First-principles data

Compound, Symmetry, System, Method, Remark, Substitution energy [eV]
FePdNi₂N, P4/mmm, "Fe-site Zn (Zn_{Fe}), 1/6 substitution", vdW-DF2, doubtful: it includes the strain energy of another functional's geometry, -0.01